dissociative ionization of gaseous InF(OH)₂ into In(OH)₂ + F⁺ + 2 e⁻ by electron impact; r2SCAN-D4//ωB97X-D3(BJ) (remark: not checked against measurements); thermochemical threshold at 0 K: 22.01 eV
Cl/Ge(001)-(2×1), Cl-covered everywhere but the reaction site, reaction SiH3CH3(g) → SiH2CH3* + H* (dissociative adsorption) at the two atoms of one dimer (bare Ge and bare Ge), cell cross-section 2.56 nm² parallel to the surface; HSE06-D3(BJ)//r2SCAN+rVV10 (remark: not checked against measurements); adsorption energy before reaction (negative if bound): -1.04 eV; reaction energy from separated reactants to product: -1.92 eV